Calculated properties

compound & space group & theory & calculated direct band gap [eV] \\
\hline
CdMg$_{3}$O$_{4}$ & Cmmm, orthorhombic & mBJ & 4.426 \\